Calculated properties

Within r2SCAN, a neutral vacant Pd site in PdCo3 [No. 123] (32-atom cell, Co-rich growth conditions) is found to have a defect formation energy of 1.48 eV.
IrCo2Fe13 [No. 123] was studied in r²SCAN+rVV10, where its net moment equals 2.44 μB/atom.
Cu incorporated on the Zn sublattice (site 1 of 2) in ZnHgCdSe3 [No. 156] (1 in every 6 substituted) was studied in SOGGA (remark: doubtful: the moment doesn't fit the electron count, so bands are partly filled on this k-mesh), where its net spin moment of the cell equals 0.594 μB and its largest spin moment on one atom equals 0.146 μB.
A (10-11) slab of Pt4Co (~7 Å slab cut parallel to {733} of the cubic parent structure, with Pd occupying the outermost Pt sites) was studied in vdW-DF-cx, where its net moment equals 0.53 μB/atom.